compound, symmetry, system, method, remark, result
AlCoRuTa, Pmmm, -, HSE06, -, calculated band gap 0.00 eV
Zn₂CdTe₃, P3m1, -, GW (G0W0@PBE), -, calculated smallest direct gap 1.666 eV
Pb4SnS3Se2, I4/mmm, +1.2% biaxial strain in the (110) plane, r²SCAN, -, strain normal to the (110) plane -0.264 %
GaZn₃Sr, I4mm, "(110) plane strained biaxially by +1.5%, remaining dimensions unchanged", v2-sregTM, -, calculated band gap 0.00 eV
TiSnBa₂O₆, Fm3̄m, in the Pb₂SnTiO₆ lattice, TASK, -, calculated smallest direct gap 4.043 eV
C₁₀H₆B₂F₄N₄, C2/m, at 2 gigapascals, LDA, -, calculated smallest direct gap 3.646 eV
Ge₅S₂Se₄Te₄, P3m1, -, rev-vdW-DF2, -, energy of formation -0.07 eV per atom
Cs2VI5Br, I4mm, -, SevenNet-0 (machine-learned potential), doubtful: it relaxed to a cell whose proportions differ from the given one's by over 8%, volume 45.7 Å³ per atom
Si₄CSn₃, Pmm2, -, GFN1-xTB (tight binding), without LO-TO splitting, top optical phonon 632 cm⁻¹
NbGaBa₂O₆, P4/mmm, -1.6% [100] uniaxial strain, r²SCAN, -, lowest optical phonon at the zone centre (negative if imaginary) -138.1 cm⁻¹
PbHg₃S₂Se₂, Cmm2, -, r²SCAN, -, density 7.443 g/cm³; mean distance to the nearest neighbour 2.617 Å; lattice constant a 8.571 Å; lattice constant b 9.751 Å; lattice constant c 5.504 Å; mean distance from the Pb site to its 4 nearest neighbours 2.875 Å
TaCuLi₂S₄, Pc, -, LC-ωPBE, -, calculated smallest direct gap 7.757 eV